CsCl-type PdMg by MS2 => average DOS within approximately ±0.2 eV of the Fermi level 0.438 states/eV per atom
Ga2RuLi in Fm-3m by DFT-LDA => average DOS within approximately ±0.2 eV of the Fermi level 0.400 states/eV per atom, average Fermi velocity 7.325 10⁵ m/s
Al2TaW in P4/mmm, on the lattice of TiTaAl2 by DFT (PBEsol) => average DOS within approximately ±0.2 eV of the Fermi level 0.631 states/eV per atom, average Fermi velocity 4.834 10⁵ m/s, isotropically averaged Drude plasma energy 6.336 eV, Drude plasma frequency for light polarized in the basal plane 6.372 eV, c-axis Drude plasma frequency 6.264 eV, product of resistivity and electron mean free path, averaged over directions 8.234 10⁻¹⁶ Ω m²
InCu2Au in P3m1 by r2SCAN meta-GGA => average DOS within approximately ±0.2 eV of the Fermi level 0.259 states/eV per atom